β-ZrF4(100) with one added ZrF4 unit, reaction Zr* + 4 F* + 4 SiBr4(g) → ZrBr4(g) + 4 SiFBr3(g) at the added Zr atom (originally bonded to 6 F), in-plane supercell area: 1.54 nm2 by rev-vdW-DF2//r2SCAN+rVV10 (remark: r2SCAN+rVV10 missed its lab check on which materials etch) → overall reaction energy per atom removed 0.26 eV